hexagonal Cd1 Na2 Si1 [P6₃/mmc] / r²SCAN / formation enthalpy -0.01 eV/atom
cubic Li1 Os1 Si1 Ta1 [F4̄3m] / PBE / formation enthalpy -0.46 eV/atom
rhombohedral Cs1 F6 Pt1 [R3̄m] / r²SCAN / formation enthalpy -1.95 eV/atom
trigonal Al2 Li13 Si3 [P3̄m1] / PBE / density 1.39 g/cm3 / energy relative to competing phases 8 meV atom⁻¹ / cohesive energy 2.53 eV/atom / density of states at the Fermi level 0.20 per eV per atom
rhombohedral Rh3 Si1 Y2 [R3̄m] / r²SCAN / formation enthalpy -1.00 eV/atom
Si [P3121] / r²SCAN / formation enthalpy 0.10 eV/atom
NaZnSb [P63/mmc] / HSEsol / computed Eg (direct) 1.49 eV / density 4.57 g/cm3 / energy relative to competing phases 17 meV atom⁻¹
Mn3SiC [Cmcm] / r²SCAN / density 6.24 g/cm3 / energy relative to competing phases -1 meV atom⁻¹ / cohesive energy 4.63 eV/atom / density of states at the Fermi level 0.35 per eV per atom
trigonal Ni4 Sb3 Sc3 [P3m1] / PBE / magnetic moment per atom 0.00 Bohr magnetons per atom
hexagonal K1 N1 Sn1 [P6₃mc] / r²SCANh / magnetic moment per atom 0.00 Bohr magnetons per atom
HgSiH4 [P21/m] / HSE06 / computed energy gap 3.29 eV
hexagonal N2 Nb3 Ni1 [P6̄m2] / r²SCAN / mean atomic volume 12.3 Å^3/atom